InTi4N3 in P6_3/mmc, No. 194 by DFT (r2SCAN) → bulk modulus B0 203 GPa
Li8Mn5O10 in P1, No. 1 by r2SCAN+U → elastic shear modulus 54 GPa, elastic modulus (E) 135 GPa
chalcopyrite ZnGeSb2 in I-42d, (001) surface by DFT (r2SCAN) (remark: may be polar) → surface energy 0.6 J m-2
manganese aluminate spinel by SCAN → ρ_calc 4.20 g cm⁻³ [experiment: density = 4.04 g/cm³ (spinel, X-ray density)]
CaPt2B in P6_222, No. 180 by DFT (r2SCAN) → formation energy -0.9 eV/atom
CuBe2GaTe4 in I-4, No. 82 by HSE06+D3 → bulk modulus calculated with the HSE06 hybrid functional 64 GPa, G_HSE06 37 GPa, Young's modulus calculated with HSE06 92 GPa, average sound speed v_avg 2.782 km/s, minimum single-crystal shear modulus G_min 24.7 GPa
BaPd5Si2 in Immm by DFT (r2SCAN) → V/N 18 Å³ per atom
V3GaC2 in P63/mmc by derived from the RPA on formation and cohesion (on r2SCAN's orbitals) → −ΔHf per unit mass (RPA) 1.321 kJ/g